An In atom (neighbours O at 2.03, 2.11, 2.14, 2.20 and 2.22 Å; nearest metal In at 3.19 Å; 4.32 Å from the defect) at an O vacancy holding one H (charge 0; as H on metal; the missing O was bonded to 1 In, 1 Ga and 1 Zn; nearest metals Zn at 1.7 Å, In at 2.1 Å, Ga at 2.5 Å, Zn at 3.2 Å and Zn at 3.5 Å) in amorphous phase of InGaZnO$_4$ (270 K/ps quench) was studied in HSE06 on r²SCAN geometries (remark: not checked against measurements; a learned potential made the glass; this method's Ga and In couplings were 30 to 70% too small in two measured radicals; the isotropic part lacks core polarization; this form is never the stable one in HSE06), where its isotropic ¹¹⁵In hyperfine coupling equals 51.4 MHz, its principal ¹¹⁵In hyperfine value (smallest in size) equals 49.8 MHz, its principal ¹¹⁵In hyperfine value (middle in size) equals 50.1 MHz and its principal ¹¹⁵In hyperfine value (largest in size) equals 54.4 MHz.